Calculated properties

| compound | symmetry | case | theory | result | experimental value |
|---|---|---|---|---|---|
| orthorhombic Al3GaP2As2 | Amm2 | - | HSE06 hybrid DFT | calculated lowest direct bandgap 2.170 eV | - |
| rhombohedral KTlO2 | R-3m | - | optB88-vdW | calculated lowest direct bandgap 1.008 eV | - |
| ScInGa2N4 | I-4 | - | r2SCAN meta-GGA | calculated lowest direct bandgap 2.399 eV | - |
| HfSnO4 | Cmmm | - | sX-LDA | calculated lowest direct bandgap 4.325 eV | - |
| cubic ordered Ga0.25Al0.75As | P-43m | - | optB86b-vdW | calculated lowest direct bandgap 1.265 eV | Ga0.25Al0.75As (alloy, F-43m): smallest direct gap = 2.42 eV (300 K, Schottky barrier photoresponse) |
| trigonal Mg2HgZn5Se8 | P3m1 | uniaxial strain ∥ [11-20]: +1.5% | MGGAC | calculated lowest direct bandgap 1.747 eV | - |
| delafossite AgAlO2 | R-3m | sheared by +3% between the [0001] and [11-20] axes | HSE06 hybrid DFT | calculated lowest direct bandgap 4.147 eV | - |
| tetragonal Sc2InYN4 | P4mm | - | r2SCAN meta-GGA | calculated lowest direct bandgap 0.804 eV | - |
| tetragonal AlBAs2 | P-4m2 | under biaxial strain of -1.5% in the (001) plane | r2SCAN+D3(BJ) | calculated lowest direct bandgap 0.844 eV | - |
| CuAu-ordered In0.5Ga0.5P | - | - | DD-r2SCANH | calculated lowest direct bandgap 1.812 eV | In0.5Ga0.5P (alloy, F-43m): band gap = 1.98 eV |
| TeO3 | Pnma | - | DFT (PBEsol) | calculated lowest direct bandgap 1.376 eV | - |
| rhombohedral BaSr2Tl4O9 | R32 | - | vdW-DF-cx | calculated lowest direct bandgap 0.317 eV | - |
| tetragonal Cu2InGaS4 | I-4 | uniaxial strain ∥ [110]: +0.75% | DD-RSH-CAM | calculated lowest direct bandgap 2.234 eV | - |
| rhombohedral Cu3TaS3Se | R3m | - | revPBE0 | calculated lowest direct bandgap 4.087 eV | - |
| monoclinic K2YBiS4 | P2/m | uniaxial [100] strain of +2.25%, laterally clamped | evGW0@PBEsol | calculated lowest direct bandgap 3.343 eV | - |
| In3GaAs3Sb | Pm | +1.5% uniaxial strain along [001] | HISS+SOC | calculated lowest direct bandgap 0.153 eV; strain energy per atom 2.104 meV/atom; σ_uniaxial (tensile > 0) 1.498 GPa | - |